Calculated properties

1. Mg3ZnSeTe3 (space group Cm), +1.5% biaxial strain in the (100) plane: DFT (PBEsol) calculated band-gap energy 1.53 eV